Simulation summary

| Formula | Space group | Theory | Magnetization M [μB per atom] |
|---|---|---|---|
| CaVNiP2 | I-4m2 | DFT-r2SCAN | 0.21 |
| Co$_3$Fe$_2$Ge | P-3m1 | DFT-r2SCAN | 1.82 |
| orthorhombic UB2C | - | DFT-r2SCAN | 0.00 |
| CuSn(NH3)2(OH)6 | P-1 | r2SCAN+U+rVV10 | 0.00 |
| Ca$_6$NbO$_8$ | Fm-3m | DFT-r2SCAN | 0.00 |
| F$_6$IrLiPd | P-31c | DFT-r2SCAN | 0.00 |
| CsPbCo2Cl8 | R-3 | r2SCAN+U+rVV10 | 0.56 |
| Ni3Pt2Au | P4/mmm | DFT-r2SCAN | 0.54 |